intermetallic MgLa₂Al(110) surface [Fm3̄m], 10.8 Å film / r²SCAN / work function 3.04 eV
ordered Ga₀.₅Al₀.₅As₀.₅Sb₀.₅(010) surface [Cm], 8.0 Å film / MS1 / work function 4.59 eV
BaSrIn [F-43m], (110) surface, 14.4 Å film / r2SCAN+SOC / work function 2.71 eV
ordered Hf₀.₂₅Zr₀.₇₅N(110) surface [P4/mmm], 4.5 Å film / HSE06 / work function 2.64 eV
intermetallic Co₄Pt₃Ni(010) surface [Immm], 5.6 Å film / PBEsol / work function 5.19 eV
intermetallic NbW₄Mo(100) surface [C2/m], 7.8 Å film / SG4 / work function 4.31 eV
intermetallic TiRuRhIn(110) surface [F4̄3m], 8.8 Å film / LDA / work function 4.69 eV
intermetallic Mg₂Zr₂Zn, (001)-cut slab, about 10 Å thick (on the ordered crystal's own axes) / PBEsol / work function 2.97 eV